At the r²SCAN level, the Sr3Zn4Ge4 (011) surface (space group #71) shows a surface formation energy of 0.87 J/m².

According to r²SCAN, the (0001) surface of Y2Co3Si (space group R-3m) (no spin) has a surface formation energy of 1.55 J/m².

According to r²SCAN+rVV10, the (001) surface of Ca3MgSe4 (space group P4/mmm) has a surface formation energy of 0.54 J/m².

According to RPBE, the Ru5Rh7 (061) surface (space group #65) has a surface formation energy of 2.03 J/m².

According to r²SCAN+rVV10, the CaAl5 (10-10) surface (space group #191) has a surface formation energy of 1.04 J/m².

At the r²SCAN level, the (110) surface of Hf3TiV8 (space group Cm) shows a surface formation energy of 2.04 J/m².

At the r²SCAN level, the (105) surface of Nb2Sn (space group I4/mmm) shows a surface formation energy of 1.89 J/m².

According to r²SCAN, the (201) surface of Hf2Ir (space group Pnma) has a surface formation energy of 2.18 J/m².

According to r²SCAN, the (11-20) surface of CuPt-ordered Ga2AsP (space group R3m) has a surface formation energy of 0.79 J/m².

At the r²SCAN level, the half-Heusler niobium iron antimonide (110) surface (spin polarization neglected) shows a surface formation energy of 2.12 J/m².

According to r²SCAN, the LiTi2Ir3 (0001) surface (space group #164) has a surface formation energy of 2.59 J/m².

At the r²SCAN level, the CaCo2Si3 (001) surface (space group #139) (spin polarization neglected) shows a surface formation energy of 1.52 J/m².